Crystal	Space group	Method	C$_{33}$ [GPa]	C$_{44}$ [GPa]	Poisson's ratio (Voigt–Reuss–Hill average)	Aggregate compressional wave velocity V$_P$ [km s⁻¹]	Aggregate shear-wave velocity V$_S$ [km s⁻¹]	Debye temperature Θ$_D$ from the average sound velocity [K]
scheelite-type RbTcO4	I41/a	GGA-PBEsol	28.05	11.08	0.296	2.972	1.599	201.0